Computed values

PtSn2 (P2_1/c) by DFT-r2SCAN => states at the Fermi level 0.43 per eV per atom